DFT results

r2SCAN+rVV10 run on amorphous HfO2 surface bearing 6.7 OH groups per nm², reaction C8H11O3Si* + H* → C8H12O3Si at a full inhibitor layer of trimethoxy(phenyl)silane (bound by SiPh(OMe)3 + H* → SiC8H11O2* + CH4O; 2.5 per nm²), 1.19 nm² of surface per supercell (remark: an unconfirmed saddle; one patch of a glass that a learned potential made) finished: d_TS(H–O) of the bond formed in the reaction = 1.57 angstrom, O–H separation at the saddle point for the bond that breaks = 1.02 angstrom, O-Hf interatomic distance at the TS geometry (shorter of two bonds broken in the reaction) = 2.78 angstrom, longer of the two scissile O–Hf bond lengths in the TS geometry = 3.28 angstrom, lower bound on the saddle-point imaginary frequency = 26 cm^-1
r2SCAN+rVV10 run on a-Al2O3 (7.2 OH/nm²) bearing O-Co(C5H5)* formed by O-H* + Cp2Co → O-Co(C5H5)* + CpH, reaction Co(C5H5)* + H2 → CoH(C5H5)* + H* (with that H on an atom that held the fragment), 1.11 nm² of surface per supercell (remark: one patch of a glass that a learned potential made; the precursor's own reaction is doubtful; the reference surface isn't in its lowest form; the slab has a lower form) finished: d_TS(H–O) of the bond formed in the reaction = 1.14 angstrom, d_TS(Co–H) of the bond formed in the reaction = 1.53 angstrom, transition-state distance of the cleaved H-H bond = 1.20 angstrom, lower bound on the saddle-point imaginary frequency = 176 cm^-1
r2SCAN+rVV10 run on a-SiO2 (4.1 OH/nm²) bearing O-Co(C5H5)* formed by O-H* + Cp2Co → O-Co(C5H5)* + CpH, reaction Co(C5H5)* + H2 → CoH(C5H5)* + H* (with that H on an atom that held the fragment), 1.45 nm² of surface per supercell (remark: an unconfirmed saddle; one patch of a glass that a learned potential made; the precursor's own reaction is doubtful; the slab has a lower form) finished: d_TS(H–O) of the bond formed in the reaction = 1.07 angstrom, d_TS(Co–H) of the bond formed in the reaction = 1.55 angstrom, transition-state distance of the cleaved H-H bond = 1.35 angstrom, lower bound on the saddle-point imaginary frequency = 229 cm^-1